First-principles data

scalar-relativistic r2SCAN gives an isolated pair of neutral Be and Co atoms (lowest electronic state found, the interaction energy over the bare nuclei's repulsion) (remark: not checked against measurements) a screening function (0.1 Å apart) of 0.501, a screening function (0.125 Å apart) of 0.438, a screening function (0.15 Å apart) of 0.385, a screening function (0.2 Å apart) of 0.296, a screening function (0.25 Å apart) of 0.228 and a screening function (0.3 Å apart) of 0.177.

scalar-relativistic r2SCAN predicts that the isolated neutral V–Cd diatomic system (pair potential normalized to the Coulomb repulsion of the bare nuclei, lowest electronic state obtained) (remark: not checked against measurements) has a screening function (0.25 Å apart) of 0.177, a screening function (0.3 Å apart) of 0.138, a screening function (0.35 Å apart) of 0.108, a screening function (0.4 Å apart) of 0.0862, a screening function (0.45 Å apart) of 0.0699 and a screening function (0.5 Å apart) of 0.0576.

scalar-relativistic r2SCAN predicts that the isolated neutral Kr–Tl diatomic system (pair potential normalized to the Coulomb repulsion of the bare nuclei, lowest electronic state obtained) (remark: not checked against measurements) has a screening function (0.35 Å apart) of 0.0830, a screening function (0.4 Å apart) of 0.0655, a screening function (0.45 Å apart) of 0.0520, a screening function (0.5 Å apart) of 0.0411, a screening function (0.6 Å apart) of 0.0267 and a screening function (0.7 Å apart) of 0.0183.

scalar-relativistic r2SCAN predicts that the isolated neutral Cu–Re diatomic system (pair potential normalized to the Coulomb repulsion of the bare nuclei, lowest electronic state obtained) (remark: not checked against measurements) has a screening function (0.35 Å apart) of 0.0857, a screening function (0.4 Å apart) of 0.0661, a screening function (0.45 Å apart) of 0.0519, a screening function (0.5 Å apart) of 0.0414, a screening function (0.6 Å apart) of 0.0264 and a screening function (0.7 Å apart) of 0.0167.

scalar-relativistic r2SCAN gives an isolated pair of neutral B and Tc atoms (lowest electronic state found, the interaction energy over the bare nuclei's repulsion) (remark: not checked against measurements) a screening function (0.4 Å apart) of 0.112, a screening function (0.45 Å apart) of 0.0910, a screening function (0.5 Å apart) of 0.0747 and a screening function (0.6 Å apart) of 0.0516.

scalar-relativistic r2SCAN predicts that the isolated neutral S–Sr diatomic system (pair potential normalized to the Coulomb repulsion of the bare nuclei, lowest electronic state obtained) (remark: not checked against measurements) has a screening function (0.2 Å apart) of 0.255, a screening function (0.25 Å apart) of 0.195, a screening function (0.3 Å apart) of 0.153, a screening function (0.35 Å apart) of 0.123, a screening function (0.4 Å apart) of 0.102 and a screening function (0.45 Å apart) of 0.0839.

scalar-relativistic r2SCAN gives the isolated neutral Kr–Sn diatomic system (pair potential normalized to the Coulomb repulsion of the bare nuclei, lowest electronic state obtained) (remark: not checked against measurements) a screening function (2.2 Å apart) of 0.000203, a screening function (2.4 Å apart) of 9.54e-05, a screening function (2.6 Å apart) of 3.82e-05, a screening function (2.8 Å apart) of 9.36e-06, a screening function (3 Å apart) of -3.91e-06 and a screening function (3.25 Å apart) of -9.41e-06.

scalar-relativistic r2SCAN gives the isolated neutral B–Pb diatomic system (pair potential normalized to the Coulomb repulsion of the bare nuclei, lowest electronic state obtained) (remark: not checked against measurements) a screening function (0.5 Å apart) of 0.0587, a screening function (0.6 Å apart) of 0.0405 and a screening function (0.7 Å apart) of 0.0278.

scalar-relativistic r2SCAN gives the isolated neutral Co–W diatomic system (pair potential normalized to the Coulomb repulsion of the bare nuclei, lowest electronic state obtained) (remark: not checked against measurements) a screening function (0.7 Å apart) of 0.0170, a screening function (0.8 Å apart) of 0.0107 and a screening function (0.9 Å apart) of 0.00690.

scalar-relativistic r2SCAN predicts that the isolated neutral H–Te diatomic system (pair potential normalized to the Coulomb repulsion of the bare nuclei, lowest electronic state obtained) (remark: not checked against measurements) has a screening function (0.05 Å apart) of 0.647, a screening function (0.07 Å apart) of 0.565, a screening function (0.1 Å apart) of 0.469, a screening function (0.125 Å apart) of 0.405, a screening function (0.15 Å apart) of 0.355 and a screening function (0.2 Å apart) of 0.283.

scalar-relativistic r2SCAN predicts that the isolated neutral Ne–Br diatomic system (pair potential normalized to the Coulomb repulsion of the bare nuclei, lowest electronic state obtained) (remark: not checked against measurements) has a screening function (0.45 Å apart) of 0.0868, a screening function (0.5 Å apart) of 0.0719, a screening function (0.6 Å apart) of 0.0506, a screening function (0.7 Å apart) of 0.0351, a screening function (0.8 Å apart) of 0.0237 and a screening function (0.9 Å apart) of 0.0161.

scalar-relativistic r2SCAN gives an isolated pair of neutral Na and Tl atoms (lowest electronic state found, the interaction energy over the bare nuclei's repulsion) (remark: not checked against measurements) a screening function (0.25 Å apart) of 0.166, a screening function (0.3 Å apart) of 0.128, a screening function (0.35 Å apart) of 0.101, a screening function (0.4 Å apart) of 0.0807, a screening function (0.45 Å apart) of 0.0652 and a screening function (0.5 Å apart) of 0.0529.

scalar-relativistic r2SCAN predicts that the isolated neutral Ti–Se diatomic system (pair potential normalized to the Coulomb repulsion of the bare nuclei, lowest electronic state obtained) (remark: not checked against measurements; r2SCAN's free Ti atom has a configuration that isn't the lowest in CCSD(T)) has a screening function (1.5 Å apart) of 0.00139, a screening function (1.6 Å apart) of 0.000673, a screening function (1.8 Å apart) of -0.000264 and a screening function (2 Å apart) of -0.000740.

scalar-relativistic r2SCAN predicts that the isolated neutral Cu–Ag diatomic system (pair potential normalized to the Coulomb repulsion of the bare nuclei, lowest electronic state obtained) (remark: not checked against measurements) has a screening function (2.2 Å apart) of -0.000207.

scalar-relativistic r2SCAN predicts that an isolated pair of neutral Ba and Os atoms (lowest electronic state found, the interaction energy over the bare nuclei's repulsion) (remark: not checked against measurements) has a screening function (0.9 Å apart) of 0.00762, a screening function (1 Å apart) of 0.00529 and a screening function (1.1 Å apart) of 0.00363.

scalar-relativistic r2SCAN gives the isolated neutral I–Ir diatomic system (pair potential normalized to the Coulomb repulsion of the bare nuclei, lowest electronic state obtained) (remark: not checked against measurements) a screening function (0.9 Å apart) of 0.00787, a screening function (1 Å apart) of 0.00553 and a screening function (1.1 Å apart) of 0.00390.

scalar-relativistic r2SCAN gives the isolated neutral He–Ca diatomic system (pair potential normalized to the Coulomb repulsion of the bare nuclei, lowest electronic state obtained) (remark: not checked against measurements) a screening function (3.25 Å apart) of 0.000664, a screening function (3.5 Å apart) of 0.000470 and a screening function (3.75 Å apart) of 0.000324.

scalar-relativistic r2SCAN gives the isolated neutral Al–La diatomic system (pair potential normalized to the Coulomb repulsion of the bare nuclei, lowest electronic state obtained) (remark: not checked against measurements) a screening function (0.6 Å apart) of 0.0437, a screening function (0.7 Å apart) of 0.0307 and a screening function (0.8 Å apart) of 0.0219.

scalar-relativistic r2SCAN predicts that the isolated neutral In–Xe diatomic system (pair potential normalized to the Coulomb repulsion of the bare nuclei, lowest electronic state obtained) (remark: not checked against measurements) has a screening function (1.4 Å apart) of 0.00230, a screening function (1.5 Å apart) of 0.00174, a screening function (1.6 Å apart) of 0.00132, a screening function (1.8 Å apart) of 0.000758, a screening function (2 Å apart) of 0.000435 and a screening function (2.2 Å apart) of 0.000248.

scalar-relativistic r2SCAN gives the isolated neutral Mo–Tl diatomic system (pair potential normalized to the Coulomb repulsion of the bare nuclei, lowest electronic state obtained) (remark: not checked against measurements) a screening function (0.9 Å apart) of 0.00830 and a screening function (1 Å apart) of 0.00579.

scalar-relativistic r2SCAN predicts that an isolated pair of neutral Rb and Bi atoms (lowest electronic state found, the interaction energy over the bare nuclei's repulsion) (remark: not checked against measurements; lacks spin-orbit coupling, which matters here) has a screening function (3 Å apart) of -4.41e-05.

scalar-relativistic r2SCAN predicts that the isolated neutral P–Ge diatomic system (pair potential normalized to the Coulomb repulsion of the bare nuclei, lowest electronic state obtained) (remark: not checked against measurements) has a screening function (1.8 Å apart) of -0.000606 and a screening function (2 Å apart) of -0.000941.

scalar-relativistic r2SCAN predicts that the isolated neutral Lu–Tl diatomic system (pair potential normalized to the Coulomb repulsion of the bare nuclei, lowest electronic state obtained) (remark: not checked against measurements) has a screening function (0.45 Å apart) of 0.0414, a screening function (0.5 Å apart) of 0.0324, a screening function (0.6 Å apart) of 0.0197, a screening function (0.7 Å apart) of 0.0127, a screening function (0.8 Å apart) of 0.00836 and a screening function (0.9 Å apart) of 0.00561.

scalar-relativistic r2SCAN gives an isolated pair of neutral Se and Rb atoms (lowest electronic state found, the interaction energy over the bare nuclei's repulsion) (remark: not checked against measurements) a screening function (0.7 Å apart) of 0.0243, a screening function (0.8 Å apart) of 0.0169, a screening function (0.9 Å apart) of 0.0123, a screening function (1 Å apart) of 0.00909, a screening function (1.1 Å apart) of 0.00674 and a screening function (1.2 Å apart) of 0.00495.

scalar-relativistic r2SCAN gives a pair of neutral Ga atoms in vacuum (pair potential normalized to the Coulomb repulsion of the bare nuclei, lowest electronic state obtained) (remark: not checked against measurements) a screening function (2 Å apart) of -9.71e-05 and a screening function (2.2 Å apart) of -0.000220.

scalar-relativistic r2SCAN predicts that the isolated neutral Be–Si diatomic system (pair potential normalized to the Coulomb repulsion of the bare nuclei, lowest electronic state obtained) (remark: not checked against measurements) has a screening function (0.05 Å apart) of 0.714, a screening function (0.07 Å apart) of 0.639, a screening function (0.1 Å apart) of 0.545, a screening function (0.125 Å apart) of 0.479, a screening function (0.15 Å apart) of 0.424 and a screening function (0.2 Å apart) of 0.343.

scalar-relativistic r2SCAN predicts that the isolated neutral Be–As diatomic system (pair potential normalized to the Coulomb repulsion of the bare nuclei, lowest electronic state obtained) (remark: not checked against measurements) has a screening function (0.1 Å apart) of 0.486, a screening function (0.125 Å apart) of 0.422, a screening function (0.15 Å apart) of 0.367, a screening function (0.2 Å apart) of 0.278, a screening function (0.25 Å apart) of 0.215 and a screening function (0.3 Å apart) of 0.173.

scalar-relativistic r2SCAN predicts that the isolated neutral Be–P diatomic system (pair potential normalized to the Coulomb repulsion of the bare nuclei, lowest electronic state obtained) (remark: not checked against measurements) has a screening function (0.07 Å apart) of 0.637, a screening function (0.1 Å apart) of 0.542, a screening function (0.125 Å apart) of 0.477, a screening function (0.15 Å apart) of 0.423, a screening function (0.2 Å apart) of 0.344 and a screening function (0.25 Å apart) of 0.288.

scalar-relativistic r2SCAN predicts that an isolated pair of neutral Mn and La atoms (lowest electronic state found, the interaction energy over the bare nuclei's repulsion) (remark: not checked against measurements; r2SCAN's free La atom has a configuration that isn't the lowest in CCSD(T)) has a screening function (1.6 Å apart) of 0.000341, a screening function (1.8 Å apart) of -1.06e-05 and a screening function (2 Å apart) of -0.000117.

scalar-relativistic r2SCAN predicts that the isolated neutral In–Bi diatomic system (pair potential normalized to the Coulomb repulsion of the bare nuclei, lowest electronic state obtained) (remark: not checked against measurements; lacks spin-orbit coupling, which matters here) has a screening function (1.2 Å apart) of 0.00300, a screening function (1.3 Å apart) of 0.00210, a screening function (1.4 Å apart) of 0.00147, a screening function (1.5 Å apart) of 0.00103, a screening function (1.6 Å apart) of 0.000713 and a screening function (1.8 Å apart) of 0.000330.

scalar-relativistic r2SCAN gives the isolated neutral Pd–Ba diatomic system (pair potential normalized to the Coulomb repulsion of the bare nuclei, lowest electronic state obtained) (remark: not checked against measurements) a screening function (1.4 Å apart) of 0.00150, a screening function (1.5 Å apart) of 0.000970, a screening function (1.6 Å apart) of 0.000593, a screening function (1.8 Å apart) of 0.000140, a screening function (2 Å apart) of -7.84e-05 and a screening function (2.2 Å apart) of -0.000178.

scalar-relativistic r2SCAN predicts that the isolated neutral Ti–Os diatomic system (pair potential normalized to the Coulomb repulsion of the bare nuclei, lowest electronic state obtained) (remark: not checked against measurements) has a screening function (0.7 Å apart) of 0.0193, a screening function (0.8 Å apart) of 0.0125 and a screening function (0.9 Å apart) of 0.00810.